Computed values

1. (Be, Si)-codoped w-AlN with Be on 4.17% and Si on 4.17% of cation sites, stress-free, one quasi-random Al44Be2Si2N48 cell, uniform polarization reversal through the layered hexagonal structure: r2SCAN+rVV10 mean travel of the anions relative to the cations 1.172 Å, effective charge of an anion over its travel -2.97 e
2. mono-H-terminated Si(110), one H per top-layer Si, etch step OH(g) → OH (on the site's own Si and its neighbour Si), with the surface's Si-Si parted (the first reaction of OH• near the Si-Si back bond of (*Si)(*SiH)2Si(OH)), 1.25 nm² cell: HSE06-D3(BJ)//r2SCAN+rVV10 with a ωB97M-V cluster correction (remark: not checked against measurements) reaction energy (from the separated reactants to the product) -2.00 eV
3. Ru_4 adsorbed on TMS-functionalized α-cristobalite SiO2(101) (2.4 O-TMS and 2.4 OH groups per nm²), lowest form found, unreacted with the surface: PBEsol (remark: the same calculation in r2SCAN+rVV10 missed its lab check; may include a change of the surface itself; an atom lies within the surface; the flat form isn't level) energy per atom relative to the bulk metal 3.71 eV, binding energy per atom against free atoms (positive if bound) 4.05 eV
4. gallium zinc oxide (amorphous, 1 Ga per 1 Zn), Ga atom (bonded to 4 O; 3.55 Å from the defect) (the lower in coupling of 2 such) at interstitial H (charge +1; as a hydroxyl; nearest metals Zn at 2.4 Å, Ga at 2.4 Å, Zn at 2.4 Å, Ga at 2.6 Å and Zn at 3.0 Å): HSE06 on r2SCAN geometries (remark: such values missed their lab check; a learned potential made the glass) quadrupole coupling C_Q of ⁷¹Ga -9.0 MHz
5. dimerized Ge(100) (2×1) with a monolayer of H, one on each dimer atom, surface Ge atom (bonded to 3 Ge, and to N of the adsorbate; 0.1 Å above the adsorbate-free surface's top heavy atom) beside the adsorbed product of the step Ge-H* + SiH3(NiPr2) → Ge-NiPr2* + SiH4, coverage 0.78 per nm²: PBEsol ΔSCF on r2SCAN+rVV10 geometries (remark: a 3p hole stands in for the 3d one; the product may have lower forms) core-level Ge 3d5/2 binding energy (from the vacuum level of the adsorbate-free surface, calibrated to one measured line) 34.00 eV, core-level Ge 3d5/2 binding-energy shift (relative to the substrate's own line) 0.29 eV
6. dissociation of adsorbed cyclo[CH(SiH2)CHCHCHCH] into adsorbed Cp and adsorbed SiH2 on Mo/Si-terminated tetragonal MoSi2(110): r2SCAN+rVV10//rev-vdW-DF2 (remark: the same calculation in rev-vdW-DF2 missed its lab check) activation barrier from the adsorbed reactant 0.81 eV
7. the gas-phase ligand exchange Ni(C2H5)Cl + Zn(C2H5)2 → Ni(C2H5)2 + Zn(C2H5)Cl: collision theory for hard spheres 5 Å across (remark: not checked against measurements; no saddle was found, and the real rate may be far lower; a second search found a slower path, over a saddle) log10 of an upper bound on the rate constant in cm³ molecule⁻¹ s⁻¹ (100 °C, high-pressure limit) -9.6, log10 of an upper bound on the rate constant in cm³ molecule⁻¹ s⁻¹ (200 °C, high-pressure limit) -9.5, log10 of an upper bound on the rate constant in cm³ molecule⁻¹ s⁻¹ (300 °C, high-pressure limit) -9.5, log10 of an upper bound on the rate constant in cm³ molecule⁻¹ s⁻¹ (400 °C, high-pressure limit) -9.4
8. transition state of the gas-phase reaction MoCp2 + Si(OOH)(OSiH3)3 → MoH(OOSi(OSiH3)3)Cp2, triplet path; second reactant: a molecular model of a hydroperoxide; surface modeled: silica: ωB97X-D3(BJ) magnitude of the imaginary frequency 398 cm-1, total Hirshfeld charge on the first reactant's atoms 0.64 e, net spin population on the first reactant's atoms 1.96